First-principles data

* amorphous Al2O3 with 7.2 OH per nm², I atom (bonded to Hf; one of 3 alike) of intact adsorbed HfI4, coverage 0.90 per nm²: HSE06 ΔSCF on r²SCAN+rVV10 geometries (remark: its lab check passed, but had no case like this; one small patch, and a learned potential made the glass; the surface is metastable, as it has a lower form; a bond of the surface opens) BE(I 3d5/2) relative to E_vac of the surface prior to adsorption (single-line experimental calibration) 623.34 eV